Calculated properties

## NiTeSe (11-20) (P3m1, #156), thickness t = 7.4 Å
DFT-LDA results
density of states within about 0.2 eV of the Fermi level: 0.653 states/eV per atom

## TiSeTe (P3m1, #156), isolated sheet, 2-layer
PBE+rVV10L results
density of states within about 0.2 eV of the Fermi level: 0.430 states/eV per atom

## W3Ge2Si4 (100) (C2/m, #12), thickness t = 5.9 Å
DFT-LDA results
density of states within about 0.2 eV of the Fermi level: 0.444 states/eV per atom

## rocksalt ScN (Fm-3m, #225)
DFT (PBE) results
density of states within about 0.2 eV of the Fermi level: 0.025 states/eV per atom

## CoFe (P-6m2, #187)
DFT (PBE) results
density of states within about 0.2 eV of the Fermi level: 1.707 states/eV per atom
mean Fermi velocity: 2.624 10⁵ m/s
spin polarisation near the Fermi level: 9.00 %

## delta-AuSn (P63/mmc), (10-10) surface, 15.0 Å film
DFT (PBE) results
density of states within about 0.2 eV of the Fermi level: 0.438 states/eV per atom

## FeB-type ZrSi (100), thickness t = 6.9 Å
DFT (PBEsol) results
density of states within about 0.2 eV of the Fermi level: 0.558 states/eV per atom

## TiAl (100) (P4/nmm, #129), thickness t = 7.0 Å
DFT (r2SCAN) results
density of states within about 0.2 eV of the Fermi level: 0.821 states/eV per atom